{"formula": "IrRu3", "sg": "Imm2", "case": "(100)-plane biaxial strain: +1.6%, cell clamped out of plane", "xc": "r2SCAN+rVV10", "density of states N(E) averaged over approximately E_F ± 0.2 eV [states/eV per atom]": 0.804, "Fermi velocity averaged over the Fermi surface [10⁵ m/s]": 5.997}